At the r2SCAN+rVV10 level, W₇Co₆ [R3̄m, rhombohedral] shows an electronic density of states near the Fermi level (within about 0.4 eV) of 0.813 states/eV per atom.
At the r²SCAN level, a (001)-oriented Ca₂CdO₃ surface [Immm, orthorhombic] (thickness t = 20.0 Å) shows a VBM depth below vacuum of 3.5 eV.
At the r2SCAN+rVV10 level, a sheet of FePb₂C₆N₆ [P3̄, trigonal] (1L) shows a VBM depth below vacuum of 4.8 eV.
According to r²SCAN, Mg2Cd4S2Te3Se [C2] has an average distance between Se and its 6 nearest neighbours of 2.900 Å and an average distance between Te and its 6 nearest neighbours of 2.978 Å.
According to r²SCAN, the neutral zirconium vacancy (V_Zr) (site 1 of 2) in Zr₄NbC₅ [R3̄m, rhombohedral] (30 atoms/cell) has an electronic density of states near the Fermi level (within about 0.4 eV) of 0.233 states/eV per atom.
According to r²SCAN, a sheet of HfNb₂Se₆ has a work function of 5.3 eV.
According to r2SCAN+rVV10, a (101)-oriented Rh₄Ni surface [I4/mmm, tetragonal] (thickness t = 7.9 Å) has a surface energy γ of 3.0 J m-2.
At the PBEsol level, a hafnium dopant on an yttrium site (Hf_Y) in Y₃In₃ZrTe₈ [R3̄m, rhombohedral] (1 in every 6 substituted) (remark: doubtful) shows a total magnetization of the cell of 0.110 μ_B and a highest spin moment of any atom of 0.044 μ_B.
According to PBEsol, a (112̄0)-oriented CdHg₄Se₂Te₃ surface [R3m, rhombohedral] (thickness t = 6.8 Å) has an electron affinity χ of 4.3 eV.
According to r²SCAN, the neutral palladium vacancy (V_Pd) (site 2 of 4) in Sr₂Pd₃AsP₂ [Immm, orthorhombic] (pure-element reservoirs, 32-atom supercell) has a formation energy E_f of 1.2 eV.
At the GAM level, a (010)-oriented Fe₃B₄ surface [Immm, orthorhombic] (thickness t = 4.4 Å) shows a total magnetic moment per atom of 0.8 μ_B/atom.
According to r²SCAN, the (100) surface of PbO2 [Pnma] (12.2 Å film) has an avg. NN distance rNN of 2.193 Å, a slab thickness d between the centres of the outermost atoms of 10.24 Å and a minimum interatomic distance of 2.164 Å.
At the PBEsol level, a (100) film of YIn6 (about 10 Å thick) shows a work function of 4.0 eV.
According to r2SCAN+SOC, a (110)-oriented Sc₂CuSe surface [Cmcm, orthorhombic] (thickness t = 10.8 Å) (remark: doubtful: it includes the strain energy of another functional's geometry) has a surface energy γ of 1.4 J m-2.
According to LDA, a sheet of TiSn4S9Se [Cm] (1 layer) has a VBM depth below vacuum of 6.2 eV.
At the HSE06 level, RbCl2F [Cm] shows a heat of formation of -1.4 eV atom⁻¹.
According to HSE06, SrMg2Zn2Ge2 [R-3m] has an electronic density of states near the Fermi level (within about 0.4 eV) of 0.167 states/eV per atom.
At the r²SCAN level, GaAl₄B₃P₈ [Cm, monoclinic] shows a lattice constant a of 12.69 Å, a b-axis lattice constant of 7.260 Å, a lattice constant c of 6.254 Å and a conventional unit cell angle β of 109.1 deg.
At the optB86b-vdW level, the neutral yttrium vacancy (V_Y) in Mg₂YBiO₆ [R3, rhombohedral] (pure-element reservoirs, 40-atom supercell) (remark: doubtful: it includes the strain energy of another functional's geometry) shows a formation energy E_f of 13.9 eV.
At the LDA level, Sn2SiGeTe6 [P31m] (remark: doubtful: it includes the strain energy of another functional's geometry) shows a formation energy referenced to the P3̄1m phases of SnSiTe₃ and SnGeTe₃ of 1.143 meV per atom.
According to HSE06, a (100)-oriented MgZr₂In surface [I4/mmm, tetragonal] (thickness t = 8.7 Å) has a calculated bandgap of 0.0 eV.
According to PET-MAD-S 1.6 (machine-learned potential), Cs2PbF2Cl2 [I4/mmm] has an atomic volume of 30 Å³ per atom.
At the HSE12s level, a (101)-oriented Rh₅Zn surface [P4/mmm, tetragonal] (thickness t = 5.2 Å) shows a work function of 4.7 eV.
At the LDA level, an iron dopant on a vanadium site (Fe_V) in zircon-type LaVO₄ (1 in every 6 substituted) shows a total magnetization of the cell of 3 μ_B and a highest spin moment of any atom of 2.150 μ_B.